First-principles data

Formula & Symmetry & Theory & DOS near E_F (about ±0.4 eV) [states/eV per atom] & Spin polarisation of the electronic states near the Fermi level [%] & Highest spin magnetic moment among all atomic sites [Bohr magnetons] \\
\hline
Co3Pd & P4/mmm, #123 & BEEF-vdW & 1.143 & -73.21 & 1.799 \\